Ca$_2$Fe$_2$N$_3$ [C2/m] / r2SCAN meta-GGA / E$_{form}$: -0.73 eV/atom
TbPt2In [Pnma] / r2SCAN meta-GGA / E$_{form}$: -1.02 eV/atom
Ta$_3$C [C2/m] / r2SCAN meta-GGA / E$_{form}$: -0.44 eV/atom
D019 Co$_3$Pt [P6$_3$/mmc] / r2SCAN meta-GGA / E$_{form}$: -0.12 eV/atom
Mg$_4$MnTe$_4$Se [I$\bar{4}$] / r2SCAN+rVV10 / E$_{form}$: -1.00 eV/atom
Hf2AlSi [Amm2] / r2SCAN meta-GGA / E$_{form}$: -0.67 eV/atom
B1 hafnium mononitride / r2SCAN meta-GGA / E$_{form}$: -1.92 eV/atom; vs measured: formation enthalpy -88.2 kcal/mol (B1, 298 K)
V$_5$Te$_4$ [C2/m] / r2SCAN+rVV10 / E$_{form}$: -0.53 eV/atom
ZrCu$_2$Si$_2$ [I4/mmm] / r2SCAN meta-GGA / E$_{form}$: -0.50 eV/atom
CsAlTe$_2$ [I4/mcm] / r2SCAN+rVV10 / E$_{form}$: -0.98 eV/atom
Ca3La2Ag3VF18 [Pm] / r2SCAN meta-GGA / E$_{form}$: -3.44 eV/atom
CaSc16Al47 [I4/mmm] / r2SCAN meta-GGA / E$_{form}$: -0.45 eV/atom